{"formula": "Pd4AuSn", "sg": "No. 12", "case": "-0.75% axial strain in the [001] direction", "xc": "DFT-r2SCAN", "longest Au–neighbour distance in the first coordination sphere [Å]": 2.884, "mean transverse strain ε_trans [%]": 0.275}